Q: What does r2SCAN on HSE06 geometries give for Y substituting for Ge (Y_Ge) in α-quartz germania (defect charge 0, electron spin 1/2, point symmetry ~C1) (remark: a lower, rearranged state exists)?
A: The summed spin population Σρ(Ge) is -0.01 electrons, the summed spin population Σρ(O) is 1.02 electrons and the summed spin population Σρ(Y) is -0.01 electrons.

Task: estimate the HISS result for oxygen vacancy in amorphous In–Ga–Zn–O (In:Ga:Zn = 1:1:4) (number of atoms: 156, sample index: 4) (remark: a learned potential made the glass; not checked against measurements; corrected for the glass's own relaxation).
Answer: Em (long-range, from the deepest site), q = +2 1.59 eV